{"compound": "NaTlI2", "space_group": "R3m", "method": "LDA", "hole mass (harmonic mean over directions) [m_e]": 0.628}
{"compound": "orthorhombic Hf-W-Ga compound HfWGa", "space_group": "Imma", "method": "r²SCAN+SOC", "theoretical band gap [eV]": 0.00}
{"compound": "rhombohedral ordered Ga0.2Al0.8As0.2Sb0.8", "space_group": "R3m", "system": "-3% (0001) biaxial strain", "method": "r²SCAN", "energy relative to the unstrained cell [meV/atom]": 20.87, "mean in-plane stress, positive in tension [GPa]": -4.137}
{"compound": "orthorhombic V-Mo-Mn-Cr compound V6Mo3MnCr2", "space_group": "Cmmm", "system": "uniaxial strain ∥ [010]: +2.4%", "method": "r²SCAN", "lowest optical phonon at the zone centre (negative if imaginary) [cm⁻¹]": 146.0}
{"compound": "tetragonal Hg2AgBSe4", "space_group": "I-4", "method": "HSE06", "theoretical smallest direct gap [eV]": 0.657}
{"compound": "monoclinic Mn-Re-Ir compound MnReIr10", "space_group": "C2/m", "method": "HSE06", "net magnetic moment [μB per atom]": 0.28}
{"compound": "rhombohedral Zn2ScSbO6", "space_group": "R3", "method": "GGA-PBEsol", "hole mass (harmonic mean over directions) [m_e]": 3.643, "shear modulus (Hill average) [GPa]": 77.47, "Young's modulus (Hill average) [GPa]": 203.5, "elastic constant C11 [GPa]": 310.1, "elastic constant C12 [GPa]": 147.9}
{"compound": "tetragonal Mg3GeS4", "space_group": "I-42m", "method": "SevenNet-0 (machine-learned potential)", "formation energy [eV per atom]": -1.04}